DFT results

Task: estimate the r2SCAN result for Nb3In2C2 (P-3m1).
Answer: calculated band gap 0.00 eV